DFT results

Task: estimate the RPBE result for orthorhombic Lu2Ni2In [No. 65] (a < b setting) (remark: not checked against measurements).
Answer: total Fermi surface area, summed over both spins 22.5 Å⁻², average carrier speed at the Fermi level 5.65 ×10⁵ m/s and Fermi-level DOS per atom 0.545 states/(eV atom)

Task: estimate the PBEsol result for tetragonal LaCu2Si2 [No. 139] (remark: not checked against measurements).
Answer: total Fermi surface area, summed over both spins 20.2 Å⁻², average carrier speed at the Fermi level 7.56 ×10⁵ m/s and Fermi-level DOS per atom 0.292 states/(eV atom)